DFT results

* SnSr2BaSe4 [R-3m]: r²SCAN+rVV10 magnetic moment 0.00 μB per atom
* Pt2Lu [Fd-3m]: PBE magnetic moment 0.00 μB per atom
* NaLi2MgF5 [Cmcm]: r2SCAN magnetic moment 0.00 μB per atom
* Mn2LaAgO6 [Imma]: PBE magnetic moment 0.00 μB per atom